Relaxed structures from a DFT study of interstitial O near the interface of SiO2 on the polar faces of GaN

They can include metastable forms and reference structures, such as a clean host or a free molecule. Learned potentials proposed many of the starting structures, and made any amorphous part.

A periodic cell (Ga79H6N75O74Si33, charge -2), relaxed in r2SCAN:
267
Lattice="11.4786 0 0 -0.4415 11.4701 0 0.483 -0.349 25.1699" pbc="T T T"
N 2.298 8.862 0.429
N 8.46 7.218 0.497
N 4.594 11.126 0.587
N 9.381 4.196 0.684
N 6.25 4.895 0.734
N 3.222 5.746 0.707
N 0.116 6.491 0.706
N 5.41 8.025 0.675
N 1.886 0.475 0.844
N 1.012 3.485 0.839
N 10.71 9.577 0.814
N 7.721 10.368 0.82
N 10.314 1.204 0.892
N 7.197 1.94 0.88
N 4.108 2.74 0.957
Ga 4.073 9.361 1.219
Ga 3.721 0.898 1.348
Ga 8.016 5.447 1.27
Ga 1.879 7.072 1.268
Ga 10.255 7.749 1.255
Ga 7.199 8.562 1.322
Ga 1.027 10.103 1.327
Ga 6.758 0.128 1.38
Ga 8.975 2.447 1.434
Ga 2.762 4.011 1.446
Ga 11.121 4.751 1.365
Ga 4.997 6.215 1.373
Ga 0.563 1.722 1.499
Ga 5.88 3.199 1.524
Ga 9.453 10.902 1.485
N 8.062 5.505 3.247
N 1.899 7.055 3.236
N 10.254 7.786 3.23
N 4.094 9.329 3.205
N 6.753 0.135 3.327
N 3.686 0.905 3.315
N 11.148 4.735 3.311
N 4.984 6.266 3.304
N 7.191 8.546 3.262
N 1.028 10.082 3.275
N 0.585 1.696 3.406
N 8.952 2.453 3.373
N 5.871 3.203 3.428
N 2.766 3.992 3.37
N 9.418 10.858 3.397
Ga 0.122 6.533 3.912
Ga 8.509 7.272 3.939
Ga 5.416 8.059 3.927
Ga 2.355 8.819 3.934
Ga 10.743 9.552 3.947
Ga 1.918 0.397 3.962
Ga 10.29 1.184 4.02
Ga 7.195 1.912 4.016
Ga 4.088 2.692 4.011
Ga 0.998 3.489 4.015
Ga 9.38 4.25 3.977
Ga 6.316 5.009 3.987
Ga 3.215 5.786 3.968
Ga 7.634 10.328 3.966
Ga 4.547 11.091 3.963
N 1.908 0.407 5.894
N 10.291 1.175 5.944
N 7.185 1.924 5.94
N 4.088 2.704 5.947
N 0.996 3.474 5.936
N 9.386 4.25 5.915
N 6.306 5.011 5.918
N 3.226 5.777 5.904
N 0.134 6.529 5.864
N 8.512 7.283 5.883
N 5.431 8.053 5.881
N 2.368 8.818 5.879
N 10.758 9.568 5.882
N 7.632 10.332 5.9
N 4.551 11.096 5.912
Ga 1.894 7.043 6.55
Ga 10.281 7.794 6.543
Ga 1.047 10.096 6.542
Ga 9.41 10.834 6.533
Ga 6.762 0.136 6.585
Ga 3.663 0.901 6.569
Ga 0.591 1.675 6.582
Ga 8.954 2.454 6.562
Ga 5.871 3.226 6.572
Ga 2.755 4.001 6.573
Ga 11.157 4.755 6.574
Ga 8.06 5.512 6.597
Ga 4.989 6.281 6.595
Ga 7.193 8.556 6.574
Ga 4.127 9.314 6.588
N 9.42 10.822 8.445
N 6.772 0.146 8.522
N 3.669 0.911 8.506
N 0.6 1.659 8.519
N 8.944 2.444 8.475
N 5.864 3.235 8.504
N 2.726 4.011 8.495
N 11.158 4.748 8.508
N 8.043 5.497 8.532
N 4.991 6.272 8.543
N 1.896 7.045 8.478
N 10.273 7.812 8.468
N 7.2 8.562 8.507
N 4.155 9.313 8.541
N 1.09 10.116 8.469
Ga 10.267 1.14 9.089
Ga 4.068 2.739 9.072
Ga 0.119 6.558 9.145
Ga 10.796 9.602 9.098
Ga 1.925 0.407 9.23
Ga 7.184 1.95 9.157
Ga 0.977 3.45 9.204
Ga 9.388 4.216 9.153
Ga 3.209 5.778 9.204
Ga 8.51 7.287 9.187
Ga 2.36 8.806 9.152
Ga 7.683 10.333 9.202
Ga 4.564 11.127 9.155
Ga 6.283 4.992 9.262
Ga 5.492 8.023 9.261
N 4.014 2.779 10.945
N 10.217 1.097 10.958
N 10.978 9.633 10.973
N 7.141 1.966 11.095
N 9.376 4.172 11.063
N 3.196 5.77 11.116
N 0.1 6.591 11.052
N 8.497 7.229 11.092
N 2.434 8.792 11.084
N 7.718 10.382 11.108
N 4.554 11.147 11.14
N 0.911 3.398 11.167
N 5.53 8.023 11.238
N 1.976 0.441 11.265
N 6.241 4.962 11.273
Ga 4.201 9.308 11.512
Ga 6.828 0.155 11.72
Ga 3.771 1.067 11.74
Ga 0.417 1.531 11.733
Ga 8.957 2.379 11.694
Ga 5.742 3.134 11.731
Ga 11.119 4.795 11.681
Ga 8.079 5.46 11.747
Ga 10.261 7.922 11.684
Ga 2.699 3.993 11.785
Ga 1.863 7.021 11.831
Ga 1.167 10.061 11.834
Ga 9.593 10.695 11.849
Ga 4.92 6.286 11.952
Ga 7.516 8.664 12.082
O 9.353 9.028 12.879
O 4.825 2.106 13.224
O 11.08 0.373 13.253
H 2.674 3.953 13.307
H 1.748 6.999 13.347
O 11.087 5.26 13.43
O 6.705 0.183 13.507
O 9.084 2.072 13.485
O 8.391 5.338 13.519
O 1.507 9.782 13.605
O 6.809 9.087 13.733
O 4.74 6.269 13.794
Si 9.891 0.925 14.28
Si 9.775 5.351 14.331
Si 6.968 10.535 14.424
O 8.498 11.127 14.713
Si 4.884 2.504 14.812
O 6.072 3.633 14.899
O 3.245 8.132 14.89
Si 2.404 9.514 14.892
O 3.528 10.7 14.946
Si 3.913 6.676 15.113
O 3.427 3.04 15.27
O 9.775 6.701 15.279
O 9.827 4.126 15.382
O 2.713 5.584 15.405
O 10.603 1.592 15.585
O 5.24 1.316 15.838
O 0.868 3.568 15.812
O 6.09 10.495 15.809
Si 2.399 4.09 15.943
O 7.446 5.76 16.043
Si 4.649 11.184 16.013
Si 10.818 3.11 16.116
Si 6.806 4.256 16.205
O 1.548 9.541 16.262
Si 8.636 6.847 16.399
O 4.796 6.776 16.525
O 8.273 8.433 16.615
O 7.819 3.17 16.846
O 10.529 9.869 16.868
O 5.626 4.437 17.314
O 2.658 4.077 17.525
Si 0.53 9.581 17.481
Si 9.047 9.588 17.461
O 4.098 10.818 17.496
O 10.319 3.145 17.687
O 8.142 10.916 17.7
Si 5.283 5.933 17.838
O 9.159 6.393 17.876
Si 8.757 3.106 18.17
O 0.558 8.168 18.306
O 0.966 10.783 18.509
O 6.617 6.428 18.675
Si 2.771 4.852 18.91
O 4.078 5.818 18.917
Si 4.824 -0.215 19.021
Si 7.979 0.21 19.013
O 8.464 1.743 18.977
O 9.383 9.114 18.991
O 6.39 0.12 19.125
Si 8.141 5.941 19.054
O 8.319 4.328 19.163
O 1.469 5.778 19.174
O 4.018 1.164 19.32
Si 0.996 7.267 19.581
Si 1.185 -0.16 20.031
O 2.906 3.654 19.975
O 3.962 10.024 20.013
O 1.652 1.373 20.285
Si 3.122 2.095 20.302
O 2.258 7.992 20.283
Si 9.44 10.043 20.323
O 8.11 10.949 20.353
O 10.664 11.1 20.39
O 8.594 6.614 20.453
O 11.236 7.064 20.629
Si 2.825 9.348 20.955
O 1.61 10.413 21.059
Si 9.785 7.327 21.282
O 9.559 8.922 21.467
O 3.934 2.195 21.696
O 5.354 0.038 22.319
O 3.235 8.94 22.481
Si 4.833 1.47 22.805
O 9.667 6.735 22.815
O 5.741 8.958 23.388
O 4.923 4.469 23.497
O 11.068 4.587 23.523
O 2.332 5.051 23.547
O 1.115 7.65 23.502
O 6.049 2.236 23.564
O 9.79 2.231 23.596
O 8.364 4.401 23.611
O 6.983 6.568 23.644
O 1.131 1.196 23.717
O 7.791 -0.246 23.776
O 4.286 6.909 23.786
O 8.338 8.643 23.798
Si 2.278 8.706 23.79
Ga 5.603 10.697 23.77
O 9.917 10.663 23.802
Ga 0.762 5.898 23.924
Si 8.538 7.058 23.93
O 1.623 10.203 23.872
O 3.71 1.013 23.952
Si 9.795 3.769 24.034
Ga 6.607 4.004 23.965
Ga 10.865 0.9 24.097
Si 3.781 5.385 24.085
Si 5.742 7.561 24.078
Si 8.452 10.176 24.223
Si 2.311 0.279 24.259
H 7.65 1.56 25.024
H 1.508 3.086 24.986
H 11.144 9.346 24.968
H 4.667 2.42 25.112

A periodic cell (Ga79H6N75O74Si33, charge -2), relaxed in r2SCAN:
267
Lattice="11.4786 0 0 -0.4415 11.4701 0 0.483 -0.349 25.1699" pbc="T T T"
N 2.271 8.82 0.405
N 8.43 7.17 0.486
N 4.553 11.074 0.594
N 9.345 4.148 0.675
N 6.217 4.838 0.722
N 3.184 5.694 0.689
N 0.082 6.447 0.684
N 5.378 7.962 0.665
N 1.849 0.43 0.807
N 0.964 3.431 0.832
N 10.673 9.526 0.801
N 7.68 10.311 0.824
N 10.274 1.157 0.894
N 7.159 1.884 0.88
N 4.064 2.681 0.944
Ga 1.841 7.026 1.25
Ga 10.219 7.698 1.249
Ga 4.034 9.3 1.207
Ga 3.669 0.843 1.35
Ga 7.979 5.395 1.258
Ga 7.162 8.503 1.317
Ga 0.99 10.057 1.302
Ga 6.721 0.074 1.385
Ga 8.935 2.398 1.433
Ga 2.716 3.955 1.427
Ga 11.082 4.706 1.359
Ga 4.957 6.153 1.359
Ga 0.525 1.664 1.496
Ga 5.836 3.141 1.509
Ga 9.416 10.85 1.482
N 8.008 5.435 3.236
N 1.839 6.99 3.223
N 10.201 7.72 3.224
N 4.032 9.259 3.189
N 6.697 0.069 3.329
N 3.611 0.837 3.312
N 11.09 4.671 3.31
N 4.927 6.19 3.289
N 7.137 8.477 3.257
N 0.964 10.02 3.257
N 0.526 1.622 3.407
N 8.898 2.386 3.371
N 5.81 3.133 3.414
N 2.703 3.919 3.351
N 9.365 10.791 3.394
Ga 3.151 5.712 3.943
Ga 0.063 6.467 3.918
Ga 8.457 7.198 3.929
Ga 5.353 7.986 3.904
Ga 2.285 8.758 3.92
Ga 4.48 11.023 3.942
Ga 1.846 0.32 3.981
Ga 10.228 1.113 4.028
Ga 7.139 1.851 4.01
Ga 4.025 2.624 4
Ga 0.938 3.415 4.009
Ga 9.319 4.18 3.98
Ga 6.262 4.935 3.975
Ga 10.685 9.484 3.95
Ga 7.582 10.258 3.965
N 1.806 0.307 5.925
N 7.116 1.856 5.931
N 4.007 2.623 5.936
N 0.918 3.38 5.933
N 9.302 4.162 5.921
N 6.244 4.923 5.906
N 3.141 5.684 5.874
N 0.056 6.451 5.88
N 8.448 7.19 5.871
N 5.345 7.966 5.851
N 2.27 8.751 5.864
N 10.674 9.479 5.892
N 7.567 10.251 5.9
N 4.462 11.022 5.88
N 10.207 1.086 5.955
Ga 6.671 0.065 6.537
Ga 1.837 6.968 6.529
Ga 7.115 8.455 6.528
Ga 4.034 9.238 6.547
Ga 3.572 0.821 6.559
Ga 0.492 1.592 6.609
Ga 8.88 2.364 6.59
Ga 5.79 3.141 6.57
Ga 2.673 3.914 6.571
Ga 11.074 4.658 6.56
Ga 7.986 5.434 6.612
Ga 4.904 6.178 6.551
Ga 10.193 7.718 6.567
Ga 0.942 9.991 6.596
Ga 9.347 10.748 6.565
N 1.854 6.968 8.45
N 7.105 8.434 8.446
N 6.657 0.074 8.451
N 3.542 0.818 8.491
N 8.867 2.341 8.513
N 5.765 3.134 8.501
N 2.625 3.907 8.5
N 11.056 4.633 8.487
N 4.888 6.134 8.478
N 10.171 7.711 8.514
N 4.044 9.233 8.477
N 9.35 10.712 8.496
N 0.463 1.57 8.555
N 7.957 5.423 8.561
N 0.934 9.975 8.556
Ga 0.08 6.439 9.034
Ga 3.971 2.639 9.08
Ga 5.355 7.91 9.132
Ga 7.533 10.234 9.064
Ga 4.466 11.029 9.113
Ga 1.785 0.298 9.204
Ga 10.153 1.025 9.195
Ga 7.091 1.848 9.169
Ga 0.877 3.361 9.221
Ga 9.285 4.128 9.181
Ga 3.129 5.672 9.194
Ga 8.397 7.214 9.25
Ga 2.305 8.719 9.208
Ga 6.188 4.893 9.253
Ga 10.66 9.457 9.261
N 0.145 6.434 10.893
N 7.506 10.241 10.916
N 3.902 2.661 10.98
N 5.368 7.819 11.009
N 4.415 11.086 11.047
N 10.101 0.928 11.114
N 7.058 1.855 11.074
N 9.263 4.11 11.101
N 3.127 5.64 11.12
N 2.379 8.728 11.142
N 1.784 0.304 11.188
N 0.8 3.33 11.201
N 6.158 4.841 11.25
N 8.386 7.226 11.235
N 10.709 9.397 11.315
Ga 3.568 0.893 11.518
Ga 11.009 4.742 11.634
Ga 5.675 3.008 11.744
Ga 10.251 7.512 11.698
Ga 4.216 9.228 11.739
Ga 6.642 -0.026 11.763
Ga 0.344 1.489 11.835
Ga 8.818 2.273 11.81
Ga 2.611 3.887 11.822
Ga 7.942 5.38 11.813
Ga 1.835 6.938 11.795
Ga 9.191 10.574 11.779
Ga 4.859 6.176 11.88
Ga 6.98 8.646 11.901
Ga 1.072 9.96 11.918
O 5.622 9.559 12.916
O 10.606 6.003 13.09
O 7.403 0.521 13.322
O 5.008 2.227 13.315
H 1.644 6.923 13.316
H 2.575 3.825 13.352
O 8.311 9.701 13.355
O 11.545 0.875 13.546
O 9.45 2.451 13.518
O 8.16 5.342 13.625
O 1.724 9.956 13.63
O 4.905 6.436 13.725
Si 9.565 5.698 14.301
Si 7.585 10.877 14.297
Si 10.253 1.36 14.411
Si 5.072 2.586 14.882
O 3.306 8.185 14.875
Si 2.582 9.626 14.935
O 9.339 0.121 14.957
O 6.151 3.806 15.042
Si 4.088 6.79 15.067
O 3.77 10.73 15.073
O 9.561 7.083 15.182
O 10.128 4.587 15.308
O 2.969 5.631 15.309
O 3.601 3.042 15.422
O 6.473 10.54 15.463
O 5.574 1.348 15.796
O 10.745 2.043 15.794
O 1.061 3.888 15.856
Si 5.058 11.202 15.93
Si 2.632 4.211 15.975
O 7.475 5.981 16.131
Si 10.998 3.569 16.193
Si 6.898 4.45 16.307
O 1.666 9.647 16.277
O 4.928 6.914 16.511
Si 8.608 7.125 16.473
O 8.275 8.698 16.761
O 8.023 3.437 16.872
O 10.627 9.984 16.907
O 5.77 4.617 17.47
Si 0.636 9.651 17.491
O 4.733 10.834 17.491
O 2.854 4.321 17.553
Si 9.149 9.816 17.562
O 10.473 3.682 17.75
O 8.259 11.152 17.81
Si 5.395 6.146 17.88
O 9.241 6.623 17.888
Si 8.93 3.413 18.222
O 0.632 8.202 18.262
O 1.096 10.81 18.552
O 6.714 6.705 18.698
Si 5.121 -0.11 19.019
O 8.731 2.012 19
Si 2.947 5.028 18.969
O 4.194 6.072 18.966
Si 8.195 0.493 19.137
Si 8.225 6.192 19.087
O 9.527 9.345 19.081
O 4.156 1.201 19.183
O 8.383 4.581 19.223
O 1.62 5.895 19.311
O 6.609 0.426 19.356
Si 1.091 7.398 19.599
O 3.186 3.77 19.947
Si 1.391 -0.014 20.033
O 4.197 10.107 19.979
O 1.8 1.551 20.127
Si 3.313 2.179 20.185
O 2.312 8.242 20.229
Si 9.632 10.237 20.433
O 11.355 -0.256 20.522
O 8.814 -0.229 20.463
O 8.666 6.869 20.476
O 11.323 7.21 20.646
Si 3.016 9.512 20.944
O 1.931 10.708 21.079
Si 9.887 7.486 21.333
O 4.077 2.171 21.604
O 9.701 9.081 21.553
O 5.339 -0.024 22.347
O 3.293 8.97 22.469
Si 4.845 1.43 22.79
O 9.721 6.785 22.822
O 1.161 7.6 23.441
O 5.741 8.911 23.398
O 4.903 4.417 23.489
O 11.041 4.557 23.514
O 2.309 4.997 23.525
O 6.052 2.184 23.576
O 9.754 2.199 23.585
O 8.349 4.389 23.595
O 6.98 6.529 23.621
O 1.083 1.157 23.696
Si 2.294 8.683 23.743
O 7.76 -0.283 23.789
O 4.27 6.858 23.761
O 8.314 8.609 23.784
O 1.603 10.165 23.832
Ga 5.577 10.643 23.8
O 9.884 10.631 23.828
O 3.654 1.023 23.889
Ga 0.748 5.864 23.901
Si 8.534 7.026 23.913
Si 9.77 3.736 24.024
Ga 6.592 3.96 23.955
Ga 10.824 0.87 24.101
Si 3.757 5.334 24.066
Si 5.728 7.506 24.067
Si 2.279 0.248 24.216
Si 8.418 10.136 24.231
H 7.611 1.5 25.025
H 1.454 3.027 24.979
H 11.099 9.298 24.955
H 4.617 2.356 25.1

A periodic cell (Ga79H6N75O74Si33), relaxed in r2SCAN:
267
Lattice="11.4786 0 0 -0.4415 11.4701 0 0.483 -0.349 25.1699" pbc="T T T"
N 2.298 8.869 0.439
N 8.459 7.224 0.507
N 4.596 11.133 0.597
N 9.379 4.204 0.703
N 6.248 4.904 0.745
N 3.221 5.756 0.719
N 0.114 6.5 0.719
N 5.411 8.033 0.686
N 1.009 3.493 0.849
N 10.709 9.584 0.829
N 7.723 10.371 0.836
N 1.888 0.482 0.853
N 10.313 1.208 0.907
N 7.197 1.946 0.894
N 4.111 2.747 0.963
Ga 4.073 9.369 1.214
Ga 3.723 0.905 1.339
Ga 8.014 5.455 1.267
Ga 1.877 7.082 1.265
Ga 10.252 7.756 1.254
Ga 7.199 8.567 1.324
Ga 1.027 10.111 1.323
Ga 6.76 0.132 1.376
Ga 8.976 2.453 1.435
Ga 2.763 4.019 1.437
Ga 11.12 4.761 1.364
Ga 4.997 6.225 1.372
Ga 0.563 1.728 1.497
Ga 5.882 3.209 1.523
Ga 9.453 10.909 1.493
N 1.898 7.068 3.248
N 10.251 7.799 3.247
N 4.095 9.339 3.217
N 6.756 0.142 3.338
N 3.686 0.914 3.323
N 11.147 4.748 3.323
N 8.062 5.522 3.26
N 4.989 6.279 3.314
N 7.193 8.557 3.279
N 1.023 10.092 3.284
N 0.585 1.704 3.416
N 8.953 2.463 3.388
N 5.873 3.215 3.437
N 2.769 4.002 3.37
N 9.418 10.867 3.418
Ga 3.218 5.796 3.947
Ga 0.121 6.548 3.905
Ga 8.51 7.285 3.943
Ga 5.417 8.072 3.923
Ga 2.354 8.835 3.925
Ga 10.743 9.563 3.949
Ga 1.919 0.405 3.952
Ga 10.29 1.194 4.017
Ga 7.193 1.921 4.007
Ga 4.089 2.703 3.996
Ga 1.001 3.5 3.996
Ga 9.376 4.265 3.966
Ga 6.319 5.021 3.981
Ga 7.635 10.336 3.97
Ga 4.549 11.102 3.954
N 1.909 0.412 5.903
N 7.181 1.933 5.944
N 4.089 2.717 5.946
N 1.001 3.488 5.928
N 9.375 4.271 5.92
N 6.314 5.026 5.931
N 3.233 5.79 5.895
N 0.131 6.549 5.881
N 8.514 7.302 5.913
N 5.436 8.07 5.899
N 2.362 8.843 5.887
N 10.753 9.581 5.907
N 7.636 10.341 5.927
N 4.556 11.11 5.92
N 10.291 1.188 5.961
Ga 3.665 0.917 6.546
Ga 8.944 2.474 6.535
Ga 2.76 4.016 6.545
Ga 11.153 4.76 6.534
Ga 1.908 7.059 6.511
Ga 10.28 7.813 6.547
Ga 1.037 10.11 6.545
Ga 9.412 10.849 6.536
Ga 6.763 0.149 6.575
Ga 0.6 1.692 6.552
Ga 5.87 3.237 6.555
Ga 8.059 5.534 6.603
Ga 4.99 6.292 6.574
Ga 7.194 8.568 6.582
Ga 4.122 9.333 6.569
N 1.925 7.063 8.448
N 6.779 0.154 8.537
N 3.669 0.925 8.497
N 0.614 1.682 8.507
N 8.93 2.475 8.46
N 5.866 3.248 8.502
N 2.735 4.03 8.481
N 11.152 4.746 8.478
N 4.997 6.287 8.54
N 10.287 7.832 8.525
N 4.139 9.335 8.544
N 1.057 10.131 8.509
N 9.426 10.845 8.485
N 8.045 5.541 8.575
N 7.207 8.571 8.558
Ga 10.274 1.202 9.017
Ga 0.167 6.532 9.042
Ga 7.18 1.967 9.145
Ga 4.069 2.752 9.055
Ga 9.385 4.237 9.135
Ga 2.345 8.82 9.13
Ga 10.784 9.624 9.135
Ga 4.56 11.151 9.134
Ga 1.936 0.43 9.203
Ga 0.993 3.477 9.159
Ga 3.221 5.788 9.175
Ga 8.538 7.312 9.212
Ga 5.458 8.04 9.216
Ga 7.68 10.355 9.193
Ga 6.273 5 9.251
N 10.242 1.205 10.898
N 4.003 2.782 10.931
N 0.224 6.506 10.938
N 7.141 1.971 11.096
N 0.928 3.434 11.138
N 9.368 4.199 11.05
N 3.226 5.772 11.098
N 2.356 8.822 11.079
N 10.899 9.673 11.118
N 4.547 11.168 11.123
N 8.254 7.209 11.223
N 5.417 8.057 11.225
N 7.745 10.366 11.154
N 1.975 0.468 11.274
N 6.199 4.944 11.268
Ga 4.103 9.365 11.482
Ga 0.46 1.61 11.646
Ga 10.719 7.887 11.644
Ga 6.809 0.185 11.736
Ga 8.938 2.426 11.701
Ga 5.718 3.123 11.733
Ga 11.115 4.783 11.665
Ga 9.543 10.935 11.692
Ga 3.778 1.089 11.754
Ga 2.715 4 11.776
Ga 8.002 5.358 11.812
Ga 1.948 7.005 11.817
Ga 1.167 10.14 11.902
Ga 4.909 6.263 11.97
Ga 7.146 8.669 11.955
O 9.125 7.653 12.402
O 10.951 0.245 13.194
O 4.842 2.057 13.204
H 2.697 3.945 13.296
H 1.667 7.021 13.312
O 11.04 5.365 13.366
O 6.645 0.007 13.497
O 9.004 1.972 13.456
O 8.346 5.119 13.543
O 1.436 9.735 13.643
O 7.058 8.981 13.732
O 4.758 6.295 13.792
Si 9.84 0.862 14.277
Si 9.745 5.332 14.311
Si 6.974 10.428 14.445
O 8.473 11.064 14.738
Si 4.903 2.446 14.812
O 6.068 3.591 14.876
O 3.191 8.079 14.877
Si 2.37 9.472 14.924
O 3.501 10.65 14.929
Si 3.903 6.642 15.124
O 9.7 6.699 15.217
O 3.441 2.964 15.261
O 9.905 4.106 15.339
O 2.732 5.511 15.345
O 10.621 1.554 15.511
O 5.293 1.233 15.789
O 0.905 3.487 15.779
O 6.044 10.344 15.779
Si 2.424 4.03 15.935
O 7.413 5.747 16.009
Si 4.636 11.112 16.003
Si 10.849 3.063 16.09
Si 6.801 4.234 16.184
O 1.525 9.511 16.286
Si 8.594 6.837 16.38
O 4.773 6.743 16.529
O 8.246 8.422 16.597
O 7.844 3.165 16.797
O 10.506 9.835 16.859
O 5.617 4.401 17.288
O 2.67 4.064 17.509
Si 0.499 9.561 17.507
Si 9.023 9.565 17.465
O 4.078 10.789 17.484
O 10.331 3.081 17.645
O 8.11 10.89 17.681
Si 5.278 5.891 17.842
O 9.149 6.373 17.837
Si 8.766 3.075 18.138
O 0.535 8.151 18.325
O 0.929 10.776 18.512
O 6.622 6.385 18.655
O 8.45 1.718 18.938
Si 2.759 4.827 18.91
O 4.08 5.775 18.922
Si 4.8 -0.231 19.016
Si 7.954 0.189 19
Si 8.152 5.911 19.036
O 9.361 9.095 18.988
O 6.365 0.111 19.099
O 8.346 4.3 19.127
O 1.461 5.76 19.151
O 3.988 1.144 19.305
Si 0.992 7.242 19.59
Si 1.157 -0.184 20.045
O 2.866 3.623 19.965
O 3.941 10.012 20.009
O 1.638 1.34 20.314
Si 3.103 2.071 20.305
O 2.268 7.955 20.28
Si 9.412 10.024 20.326
O 8.081 10.93 20.34
O 8.607 6.581 20.431
O 10.635 11.082 20.398
O 11.24 7.044 20.645
Si 2.812 9.321 20.951
O 1.576 10.362 21.053
Si 9.78 7.305 21.281
O 9.531 8.898 21.462
O 3.934 2.189 21.686
O 5.354 0.044 22.32
O 3.229 8.932 22.48
Si 4.832 1.477 22.804
O 9.655 6.723 22.816
O 5.739 8.966 23.398
O 4.918 4.474 23.51
O 11.07 4.586 23.544
O 1.103 7.66 23.521
O 6.047 2.242 23.571
O 9.777 2.232 23.623
O 8.364 4.414 23.633
O 2.327 5.057 23.562
O 1.128 1.207 23.735
O 6.977 6.57 23.655
O 7.795 -0.24 23.797
O 4.281 6.918 23.8
O 8.338 8.643 23.813
Si 2.274 8.711 23.789
Ga 5.608 10.706 23.765
O 9.922 10.661 23.819
Ga 0.757 5.906 23.925
Si 8.534 7.056 23.932
O 1.627 10.211 23.881
O 3.711 1.023 23.959
Si 9.793 3.773 24.046
Ga 6.604 4.01 23.962
Ga 10.862 0.902 24.1
Si 3.778 5.393 24.09
Si 5.739 7.568 24.083
Si 8.454 10.176 24.233
Si 2.312 0.288 24.262
H 7.653 1.567 25.037
H 1.501 3.093 24.995
H 11.138 9.356 24.982
H 4.676 2.427 25.118
